crystal, case, functional, smallest-magnitude principal value of the ¹⁴N hyperfine tensor [MHz], intermediate-magnitude principal value of the ¹⁴N hyperfine tensor [MHz], largest-magnitude principal value of the ¹⁴N hyperfine tensor [MHz], core-polarization contribution to the ¹⁴N isotropic hyperfine coupling constant [MHz]
AlN, "zinc-sulfur pair (ZnAl–SN), charge +1, spin 1/2, about Cs symmetry, nucleus: N with 3 Al at 1.91 Å and 1 Zn at 2.14 Å, with the most spin", HSE06, -12.1, -12.1, 73.8, -28.6